DFT results

With r2SCAN, we obtain for TiRe₃ (#71) a ρ of 16.99 g/cc, a ΔE vs. competing phases of 56 meV atom⁻¹, a cohesive energy (E_coh) of 7.11 eV per atom and a DOS at E_F of 0.61 per eV per atom. With r2SCAN+rVV10, we obtain for wurtzite cadmium telluride a B_0 of 42 GPa. In the lab, CdTe (cubic, F-43m) shows a bulk modulus of 42.4 GPa (298 K). With r2SCAN, we obtain for a (111)-oriented surface of PbVO₃ (#99) (remark: may be polar) a surface energy σ of 0.80 J/m^2. With r2SCAN, we obtain for Fe₃Ir₂ (#12) a largest atomic magnetic moment of 3.03 μ_B, a J_s of 0.00 T, a magnitude of the spin polarisation of the Fermi-level density of states of 0.00 % and a FM stabilisation energy against the most favourable competing order of -83 meV per magnetic atom. With r2SCAN, we obtain for CaAg₄Ga₂ (#136) a ΔH_f of -0.21 eV per atom. Calculations on ZrInSn (I41/amd) with the RPA on the bulk modulus (on r2SCAN's orbitals) yield a random phase approximation (RPA) bulk modulus B of 92 GPa. Calculations on trirutile Ta₂VO₆ with r2SCAN+U yield a ΔH_f of -3.03 eV per atom. Calculations on In3AlBi4 (P-43m) with r2SCAN+rVV10 yield a B_0 of 23 GPa. Calculations on Pt₃Pb₂Se₂ (#166) with r2SCAN+rVV10 yield a net magnetic moment μ of 0.00 μB per atom. With r2SCAN+rVV10, we obtain for Nd₃Bi₇ (#71) a ρ of 9.87 g/cc, a ΔE vs. competing phases of 21 meV atom⁻¹ and a DOS at E_F of 0.52 per eV per atom. With AFQMC on cohesion (with the RPA's size correction), we obtain for K3As (P63/mmc) an E_coh (AFQMC) of 1.80 eV per atom and a correlation share of E_coh of 58.1 %. With r2SCAN, we obtain for ZrTiNi₂H₆ (#38) an atomic volume of 7.3 Å³ per atom.